Calculated properties

formula & symmetry & functional & remark & length of lattice vector a [angstrom] \\
\hline
tetragonal tungsten trisulfide (WS$_{3}$) & P$\bar{4}$2$_{1}$m & DFT-PBE & doubtful & 12.70 \\